First-principles data

ZrZnIn2 (P4/mmm) by hybrid DFT (HSE06) -> lowest q = 0 optical phonon frequency ν_opt (minus sign if imaginary) 108.3 1/cm
Hf2MnPd (Fm-3m) by PET-OMat-S (machine-learned potential) -> lowest q = 0 optical phonon frequency ν_opt (minus sign if imaginary) 142.6 1/cm
ordered Ge1.5Si1.5C (Pmm2), pressurized to 1.5 GPa by hybrid DFT (HSE06) -> lowest q = 0 optical phonon frequency ν_opt (minus sign if imaginary) 92.13 1/cm
NiMoO3 (R-3), (0001) biaxial strain, ε = -2% by DFT (r2SCAN) -> lowest q = 0 optical phonon frequency ν_opt (minus sign if imaginary) -168.6 1/cm
CsNbCl6 (R-3), at 2 GPa by hybrid DFT (HSE06) -> lowest q = 0 optical phonon frequency ν_opt (minus sign if imaginary) 53.33 1/cm
TiIr2Ga (I4/mmm) by DFT (r2SCAN) -> lowest q = 0 optical phonon frequency ν_opt (minus sign if imaginary) 117.8 1/cm, 300 K lattice-scattering resistivity in the basal plane 60.84 μΩ cm, phonon-limited resistivity along the c axis at 300 K 6.571 μΩ cm, electron-phonon coupling constant λ 0.325, electron mean free path (EMFP) at 300 K 12.08 nm
Mg4SeTe3 (R3m), -2.4% biaxial strain in the (0001) plane, other dimensions held by DFT (PBEsol) -> lowest q = 0 optical phonon frequency ν_opt (minus sign if imaginary) 23.85 1/cm, average ε∞ 5.493, n∞ (orientational average) 2.344, refractive index difference ne − no 0.003
Li2CsCl3 (Immm) by DFT (r2SCAN) -> lowest q = 0 optical phonon frequency ν_opt (minus sign if imaginary) 50.85 1/cm
YSc3O8 (Cm), -0.8% biaxial strain in the (010) plane by DFT (PBEsol) -> lowest q = 0 optical phonon frequency ν_opt (minus sign if imaginary) 151.2 1/cm, average ε∞ 4.741, n∞ (orientational average) 2.177
Y2ZnAl (P4/mmm) by DFT (PBEsol) -> lowest q = 0 optical phonon frequency ν_opt (minus sign if imaginary) 117.2 1/cm, 300 K lattice-scattering resistivity in the basal plane 38.28 μΩ cm, phonon-limited resistivity along the c axis at 300 K 41.34 μΩ cm, electron mean free path (EMFP) at 300 K 5.654 nm
MgAl2Se4 (I-4) by hybrid DFT (HSE06) -> lowest q = 0 optical phonon frequency ν_opt (minus sign if imaginary) 82.87 1/cm
Pb2ZnSe3 (Cc) by DFT (PBEsol) -> lowest q = 0 optical phonon frequency ν_opt (minus sign if imaginary) 21.78 1/cm
RbYIn2F6 (R3) by DFT (PBEsol) -> lowest q = 0 optical phonon frequency ν_opt (minus sign if imaginary) 40.05 1/cm
Mn3Pb (P6_3/mmc) by HSE12s -> lowest q = 0 optical phonon frequency ν_opt (minus sign if imaginary) 60.26 1/cm
10H-SiC (P3m1), pressurized to 4 GPa by DFT (r2SCAN) -> lowest q = 0 optical phonon frequency ν_opt (minus sign if imaginary) 94.34 1/cm, average ε∞ 6.571, n∞ (orientational average) 2.563, refractive index difference ne − no 0.044; vs experimental value: SiC (3C, F-43m) at ambient pressure: electronic permittivity 6.52 (index squared extrapolated to zero photon energy, refractive index extrapolation); SiC (hexagonal (moissanite), P63mc) at ambient pressure: refractive index 2.65 (single crystal); SiC (hexagonal (synthetic moissanite), P63mc) at ambient pressure: size of the birefringence 0.043 (single crystal, at 589 nm)
LaLuV2O8 (I-4m2) by DFT (PBEsol) -> lowest q = 0 optical phonon frequency ν_opt (minus sign if imaginary) 73.24 1/cm, average ε∞ 4.385, n∞ (orientational average) 2.094, refractive index difference ne − no 0.210
Pt5SiAs (P4/mmm) by DFT (PBEsol) (remark: doubtful) -> lowest q = 0 optical phonon frequency ν_opt (minus sign if imaginary) 31.75 1/cm
CdHgMn2Te4 (P3m1), on the lattice of CdHgZn2Te4 by DFT (r2SCAN) -> lowest q = 0 optical phonon frequency ν_opt (minus sign if imaginary) 16.01 1/cm
Ba3SrNb2O9 (P-3m1), -4.5% biaxial strain in the (10-10) plane, other dimensions held by DFT (r2SCAN) -> lowest q = 0 optical phonon frequency ν_opt (minus sign if imaginary) -145.9 1/cm
RuAl2 (I4/mmm), +0.75% [001] uniaxial strain by DFT (PBEsol) -> lowest q = 0 optical phonon frequency ν_opt (minus sign if imaginary) 248.0 1/cm
ordered HfSe1.5Te0.5 (Cm), pressurized to 2 GPa by r2SCAN+D3(BJ) -> lowest q = 0 optical phonon frequency ν_opt (minus sign if imaginary) 58.98 1/cm
In5As3SO2 (Pmm2) by DFT (PBEsol) -> lowest q = 0 optical phonon frequency ν_opt (minus sign if imaginary) -28.43 1/cm
SrThI6 (R-3) by PET-MAD-S 1.6 (machine-learned potential) -> lowest q = 0 optical phonon frequency ν_opt (minus sign if imaginary) 27.95 1/cm
HgZn3S3Se (R3m) by DFT (r2SCAN) -> lowest q = 0 optical phonon frequency ν_opt (minus sign if imaginary) 27.08 1/cm